Q: What does PBE give for CdHg2Zn3Se6 (Cm)?
A: The formation energy is -0.5 eV/atom.

Task: estimate the r²SCAN result for a two-dimensional (2D) nanosheet of Sb<sub>2</sub>Te<sub>3</sub> (remark: doubtful: it includes the strain energy of another functional's geometry).
Answer: formation energy -0.1 eV/atom

Task: estimate the MACE-MPA-0 (machine-learned potential) result for Al<sub>2</sub>PAs (R3m, No. 160).
Answer: formation energy -0.6 eV/atom

Q: What does PBE give for HfZrGe<sub>2</sub> (Pmmm, No. 47)?
A: The formation energy is -0.5 eV/atom.

Task: estimate the SevenNet-l3i5 (machine-learned potential) result for Fe<sub>2</sub>SiP (Pmc2<sub>1</sub>, No. 26).
Answer: formation energy -0.6 eV/atom

Q: What does PBEsol give for SnCsClI<sub>2</sub> (Pmmm, No. 47)?
A: The formation energy is -1.2 eV/atom.

Task: estimate the PBEsol result for Ni<sub>2</sub>SbAs (P-6m2, No. 187).
Answer: formation energy -0.3 eV/atom

Q: What does PBE give for ZrSnS3Te (P1) (3 + 3 superlattice)?
A: The formation energy is -0.7 eV/atom.

Q: What does rSCAN give for B<sub>2</sub>TaNbO<sub>8</sub> (Pmma, No. 51) (2/2 superlattice) (remark: doubtful: it includes the strain energy of another functional's geometry)?
A: The formation energy is -2.9 eV/atom.

Q: What does MACE-MPA-0 (machine-learned potential) give for NbZrCN (P4mm, No. 99) (4/4 superlattice)?
A: The formation energy is -1.0 eV/atom.

Q: What does PET-MAD-S 1.6 (machine-learned potential) give for MgNaSb (P4/nmm, No. 129)?
A: The formation energy is -0.7 eV/atom.

Q: What does PET-MAD-S 1.6 (machine-learned potential) give for a two-dimensional (2D) nanosheet of Al<sub>2</sub>ZnS<sub>4</sub> (remark: doubtful: it includes the strain energy of another functional's geometry)?
A: The formation energy is -1.1 eV/atom.